Simulation summary

We ran r2SCAN on ordered SrAu<sub>2</sub>In<sub>1.5</sub>Al<sub>0.5</sub> (P-4m2) and found that its d<sub>NN</sub>(Au–Al) is 2.70 angstrom, its d<sub>NN</sub>(Au–In) is 2.70 angstrom and its d<sub>NN</sub>(Sr–In) is 3.55 angstrom.